Mo9O25 (Pc) by r2SCAN+U => effective electron mass in the a direction 1.1 m0, effective electron mass in the b direction 1.6 m0, electron effective mass perpendicular to the ab plane 25 m0
Sc13In2 (P-1) by r²SCAN => DOS at EF 0.96 per eV per atom
BaIrSbO6 (P312) by r²SCAN => me* (∥ ab) 20 m0
Y4SiSb2 (I-42d) by r2SCAN+rVV10 => 4d orbital population per Y atom (occupied states) 2.1, barycentre of the filled part of the Y 4d band referenced to the Fermi energy -2.41 eV, 3p orbital population per Si atom (occupied states) 3.2, barycentre of the filled part of the Si 3p band referenced to the Fermi energy -2.11 eV, 5s orbital population per Sb atom (occupied states) 1.5, barycentre of the filled part of the Sb 5s band referenced to the Fermi energy -9.89 eV
InSnBi2 (P4/mmm) by r2SCAN+rVV10 => enthalpy of formation 0.14 eV per atom
Ba2HfTe4 (P2_1/m) by r2SCAN+rVV10 => barycentre of the filled part of the Te 5p band referenced to the valence band edge Ev -1.59 eV
brownmillerite-type Sr2In2O5 by r²SCAN => 5s orbital population per In atom (occupied states) 0.6, barycentre of the filled part of the In 5s band referenced to the valence band edge Ev -5.31 eV, 5p orbital population per In atom (occupied states) 0.8, barycentre of the filled part of the In 5p band referenced to the valence band edge Ev -3.23 eV, 2p orbital population per O atom (occupied states) 5.1, barycentre of the filled part of the O 2p band referenced to the valence band edge Ev -2.18 eV
CaIr2Ga9 (P6/mmm) by r²SCAN => real permittivity ε′ at 633 nm 18, Im(ε) at 633 nm 35
Tl2TiCl5 (Pmmm) by r2SCAN+U+rVV10 => Bader volume averaged over Tl sites 32.0 Å³, Bader volume averaged over Ti sites 9.2 Å³, Bader volume averaged over Cl sites 29.1 Å³
MnAl2Te4 (P-42m) by r2SCAN+rVV10 => 3d orbital population per Mn atom (occupied states) 5.4, barycentre of the filled part of the Mn 3d band referenced to the valence band edge Ev -3.23 eV, 3p orbital population per Al atom (occupied states) 1.8, 5s orbital population per Te atom (occupied states) 1.7, barycentre of the filled part of the Te 5s band referenced to the valence band edge Ev -11.12 eV, 5p orbital population per Te atom (occupied states) 4.5
C11H15Cl6NO3 (P2_1) by r2SCAN + SOC => SOC-corrected r2SCAN band gap 4.05 eV
K2Mg5Sn3 (I4/mmm) by r²SCAN => enthalpy of formation -0.27 eV per atom
Ca2PdScO6 (P2_1/c) by r²SCAN => net magnetization 0.098 T, spin polarization at the Fermi level -94 %
ScMgAg2 (P4/mmm) by r²SCAN => Sc 3d partial density of states at the Fermi level per eV per Sc atom 1.12, Ag 4d partial density of states at the Fermi level per eV per Ag atom 0.055
Fe2CoIr9 (P4/mmm) by r²SCAN => average Fe Bader charge 0.92 e, average Co Bader charge 0.64 e, average Ir Bader charge -0.28 e
BaZnSe2 (Pmc21) by r2SCAN+rVV10 => 5p orbital population per Ba atom (occupied states) 6.0, barycentre of the filled part of the Ba 5p band referenced to the valence band edge Ev -12.02 eV, 3d orbital population per Zn atom (occupied states) 10, barycentre of the filled part of the Zn 3d band referenced to the valence band edge Ev -6.41 eV, 4p orbital population per Se atom (occupied states) 5.3, barycentre of the filled part of the Se 4p band referenced to the valence band edge Ev -1.54 eV